| Formula | System | Functional | Remark | Thermochemical threshold energy at 0 K [eV] |
|---|---|---|---|---|
| gas-phase dissociative ionization e⁻ + PhNHMe → C7H8N (SMILES C[N]c1ccccc1) + H⁺ + 2 e⁻ | parent molecule: N-methylaniline | ωB97M-V//ωB97X-D3(BJ) | - | 17.22 |
| dissociative attachment process e + HfCl₄(C₂H₄) → Cl + HfCl₃(C₂H₄)⁻ in the gas phase | - | B2GP-PLYP-D3(BJ)//ωB97X-D3(BJ) | not checked against measurements | 1.80 |
| the gas-phase ion-pair formation e⁻ + FeF2(CO)2 → FeF2(CO)⁻ + CO⁺ + e⁻ | - | B2GP-PLYP-D3(BJ)//ωB97X-D3(BJ) | not checked against measurements | 13.20 |
| the gas-phase dissociative ionization e⁻ + Ir(acac)(chd) → Ir(chd) + acac⁺ (rearranged) + 2 e⁻ | acac: acetylacetonato, chd: 1,3-cyclohexadiene | r2SCAN-D4//ωB97X-D3(BJ) | not checked against measurements | 13.58 |
| gas-phase ion-pair formation e⁻ + Si(allyl)Cl3 → SiCl3⁻ + allyl⁺ + e⁻ | - | PBE0-D3(BJ)//ωB97X-D3(BJ) | not checked against measurements | 8.51 |
| gas-phase dissociative ionization e⁻ + Mo(EtCp)H2 → MoH2⁺ (rearranged) + EtCp + 2 e⁻ | - | r2SCAN-D4//ωB97X-D3(BJ) | not checked against measurements | 10.53 |
| gas-phase dissociative ionization e⁻ + SnMe2I2 → SnMe2I⁺ + I + 2 e⁻ | - | CCSD(T)//ωB97X-D3(BJ) | not checked against measurements | 9.59 |
| e + Ir(SiH₃)(CO)₃ → CO + Ir(SiH₃)(CO)₂+ + 2e (dissociative ionization, gas phase) | - | r2SCAN-D4//ωB97X-D3(BJ) | not checked against measurements | 10.08 |
| gas-phase dissociative ionization e⁻ + HfMeF3 → HfMeF2 + F⁺ + 2 e⁻ | - | PBE0-D3(BJ)//ωB97X-D3(BJ) | not checked against measurements | 24.38 |
| gas-phase ion-pair dissociation e⁻ + NbCl₅(NH₃) → NbCl₄(NH₃)⁺ + Cl⁻ + e⁻ | - | r2SCAN-D4//ωB97X-D3(BJ) | not checked against measurements | 6.75 |
| the gas-phase dissociative electron attachment e⁻ + GaMe2(NEtMe) → GaMe2⁻ + NEtMe | - | r2SCAN-D4//ωB97X-D3(BJ) | not checked against measurements | 2.26 |
| process e⁻ + NiCl₂(PH₃) → NiCl₂⁻ + PH₃ (DEA, gas phase) | - | PBE0-D3(BJ)//ωB97X-D3(BJ) | not checked against measurements | -1.97 |